Simulation summary

MnPdCo₂ [P4mm] by PBE -> heat of formation 0.04 eV/atom
CrMoN₂ [P3m1] by PET-OMat-S (machine-learned potential) -> heat of formation -0.52 eV/atom
CuPt-ordered InAlP2 [R3m] by PBE+D3 -> heat of formation -0.42 eV/atom
InScGaAlSe₆ [R3] by PBEsol -> heat of formation -0.82 eV/atom
PrTl₃ [Pm3̄m] by PET-OMat-S (machine-learned potential) (remark: not the ground state) -> heat of formation -0.35 eV/atom; vs measured: formation enthalpy -43.77 kcal/mol, or -0.4745 eV/atom (AuCu3 type, 298 K, DTA)
Mg₂CdZn₂O₅ [R3m], 10% unlike-species pairs, R3m ordering by PBE -> heat of formation -1.80 eV/atom
La6ZnPbC2 [P4/mmm] by PBEsol -> heat of formation -0.24 eV/atom
HgSiO₃ [R32] by r2SCAN -> heat of formation -1.57 eV/atom
Sn₃GeSi₂N₈ [Imm2] by WC (remark: doubtful: it includes the strain energy of another functional's geometry) -> heat of formation -0.36 eV/atom
ordered Hf₀.₅Ti₀.₅Se₂ [P4̄m2] by PW91 (remark: doubtful: it includes the strain energy of another functional's geometry) -> heat of formation -0.90 eV/atom
TaNbBi₂O₁₀ [Pm] by PBEsol -> heat of formation -1.68 eV/atom
YTiS₃ [Pm3̄m] by PBEsol -> heat of formation -1.35 eV/atom
Ca2LaCP [P4mm] by LAK -> heat of formation -0.59 eV/atom
cubic lanthanum titanium trioxide [Pm3̄m] by r2SCAN -> heat of formation -3.53 eV/atom
WTi₃O₈ [C2/m] by SCAN (remark: doubtful: it includes the strain energy of another functional's geometry) -> heat of formation -3.01 eV/atom
Nb₃Co₃SnGeSi₂ [Pm] by PBEsol -> heat of formation -0.34 eV/atom
Fe₂CoPtNi₄ [Pmmm] by PW91 (remark: doubtful: it includes the strain energy of another functional's geometry) -> heat of formation -0.12 eV/atom
W3PtS8 [P-6m2] by PBE+D3(BJ) -> heat of formation -0.64 eV/atom
ordered HfSi₀.₅Ge₀.₅ [C2/m] by r2SCAN -> heat of formation -0.47 eV/atom
MoSi₃C₄ [P3m1] by r2SCAN -> heat of formation -0.03 eV/atom
CaV₉Rh [P6₃/mmc] by PBE -> heat of formation 0.32 eV/atom
Ti₂Ru₂AsP [P6̄] by PBE (remark: doubtful: it includes the strain energy of another functional's geometry) -> heat of formation -0.78 eV/atom
ordered Ga₀.₅Al₀.₅Bi [P3m1] by PBEsol -> heat of formation 0.09 eV/atom
NbMo₂Al₆ [C222] by MACE-MPA-0 (machine-learned potential) -> heat of formation -0.23 eV/atom
Hf2S2SeTe [P3m1] by PBE+D3(BJ) -> heat of formation -1.19 eV/atom
ordered NiSi₀.₂₅Ge₀.₇₅ [Pm] by PBE (remark: doubtful: it includes the strain energy of another functional's geometry) -> heat of formation -0.34 eV/atom
In2GaP3 [P3m1] by SevenNet-l3i5 (machine-learned potential) -> heat of formation -0.26 eV/atom
Hf₂W₂C₃ [R3̄m] by PBEsol (remark: doubtful: it includes the strain energy of another functional's geometry) -> heat of formation -0.30 eV/atom
SnP₃ (tin triphosphide) [R3̄m] by PET-OMat-S (machine-learned potential) -> heat of formation -0.03 eV/atom
Sr₂HfSnO₆ [P4/mmm] by SevenNet-0+D3(BJ) (machine-learned potential) -> heat of formation -2.93 eV/atom
La₂Ti₂O₅Te [P4/mmm] by MACE-MPA-0 (machine-learned potential) -> heat of formation -2.67 eV/atom
HfNi₆Al [P4/mmm] by PBE -> heat of formation -0.49 eV/atom